interstitial B at the metastable form of the coincidence interface of Si-terminated NiSi2(111) with N-terminated TiN(111), one solute atom per 0.88 nm², matched at 7:12 surface cells, rotated by 10.9°, TiN strained by -2.8% and -2.8% by RPBE (remark: not checked against measurements; an idealized interface, with no sites tried inside the TiN; the clean interface may be only metastable) -> interstitial segregation energy from bulk NiSi2 at the lowest-energy segregation site (negative if exothermic) -3.09 eV